We ran r²SCAN on SrCuCrF7 (Imma) and found that its maximal altermagnetic spin-splitting energy is 0.25 eV, its average altermagnetic spin splitting is 0.055 eV and its E(lowest non-altermagnetic order) − E(lowest altermagnetic order) is 0.3 meV per magnetic atom.
When ordered In0.25Al0.75As (I-42m) is calculated with r²SCAN, the mean atomic volume is 24.1 Å³/atom.
When MgZrF6 (R-3) is calculated with r²SCAN, the ρ is 3.13 g/cm^3 and the cohesive energy Ec is 5.55 eV atom⁻¹.
We ran r2SCAN+rVV10 on K2NaYBi2 (Ibam) and found that its net magnetic moment μ is 0.00 μ_B/atom.
We ran r2SCAN+U on NiSbO4 (I41md) and found that its DOS at EF is 0.032 per eV per atom.
We ran r2SCAN+D3 on YOBr (P4/nmm) and found that its net magnetic moment μ is 0.00 μ_B/atom.
When TiOsP (Ima2) is calculated with r²SCAN, the mean atomic volume is 13.8 Å³/atom.
When Li2AlB2F2 (R3m) is calculated with GGA-PBE, the ρ is 2.49 g/cm^3, the ΔE vs. competing phases is 281 meV atom⁻¹, the cohesive energy Ec is 4.50 eV atom⁻¹ and the DOS at EF is 0.12 per eV per atom.